Cu2NiSn intermetallic [Cmcm], +1% biaxial strain in the (001) plane, other dimensions held / PBE / mean distance to the nearest neighbour: 2.604 Å / shortest distance from Ni to its first shell of neighbours: 2.652 Å / longest distance from Ni to its first shell of neighbours: 2.912 Å
cesium iron sulfide CsFeS2 [Immm], +1% uniaxial strain along [010] / PBEsol / magnetic moment: 0.0 μB/atom
ordered InGa0.5Al0.5O3 [R3], at 8 GPa / SevenNet-0+D3(BJ) (machine-learned potential) / volume: 11 Å³/atom
iron cobalt platinum boride Fe2CoPtB4 [Pm] / PET-OMat-S (machine-learned potential) / shear modulus (Hill average): 106.5 GPa / Young's modulus (Hill average): 281.4 GPa